HSE06 hybrid DFT run on NiTi2NbN5 (No. 12) finished: volume = 9.6 Å³ per atom